Crystal	System	Method	Remark	sum of the two in-plane components of the infrared intensity per cell [km/mol]
α-cristobalite SiO₂(101) surface with 4.9 single silanol groups per nm²	band of the antisymmetric C-H stretch of CH3 bonded to N (mixed with the symmetric C-H stretch of CH3 bonded to C; 2 modes per cell) at the reacting site before the step O-Hf(NEtMe)(OH)2* + H2O → O-Hf(OH)3* + HNEtMe (earlier: Hf(NEtMe)4 binds at O-H and loses NEtMe as HNEtMe, then H2O replaces the grafted group's NEtMe with OH, releasing HNEtMe (twice)), 1.6 nm² surface cell	PBEsol	not checked against measurements; rough, from few k-points	23